Formula  Space group  Case  Method  Remark  Result
InAl₂N₂As  P3m1, No. 156  -  revTPSS  -  computed energy band gap 0.00 eV
TiAlB4  P6/mmm  +1.5% biaxial strain in the (11-20) plane  MS2  -  computed energy band gap 0.00 eV
MoCr₈  I4/mmm, No. 139  -  PET-OMat-S (machine-learned potential)  without LO-TO splitting  maximum zone-center phonon frequency (no LO-TO splitting) 343 cm⁻¹
InSc₂Al₄N₇  R3m, No. 160  -  HSE06  -  computed energy band gap 2.68 eV
AlGaV₂O₈  Cm, No. 8  fixed AlGaNb₂O₈ cell  r²SCAN  -  mean nearest-neighbour distance 1.813 Å; mean radius of the first coordination shell around the vanadium site 1.928 Å
La₂Rh₄GaAl₃  P4̄m2, No. 115  -  AM05  -  formation energy per atom -0.80 eV/atom
NaGaCl₃Br  Cm, No. 8  uniaxial strain ε = -1.2% along [010]  evGW0@r2SCAN  -  computed lowest direct bandgap 7.420 eV
CaZn₃In  I4mm, No. 107  under biaxial strain of +1% in the (100) plane  r²SCAN  -  average volume per atom 20.9 Å^3/atom
La3TiAl2O9  P-3m1  -  r²SCAN  -  average volume per atom 11.3 Å^3/atom
GaSbSe₃  Cc, No. 9  -  PBEsol  -  average volume per atom 26.7 Å^3/atom
TaNbCo₂Si₄  P4̄m2, No. 115  -  PBEsol  -  average volume per atom 13.1 Å^3/atom
O1-nickel(IV) oxide  -  +1.12% shear, axes [112̄0] and [11̄00]  TM  doubtful  directionally averaged hole effective mass (harmonic mean) 3.395 m₀